DFT results

[r²SCAN] GdFeO3 (Pnma), (010) surface: VBM depth below vacuum = 5.4 eV
[r²SCAN, from the Fermi surface] Pd₂Te (Pnma): mean plasma energy ħω_p = 3.74 eV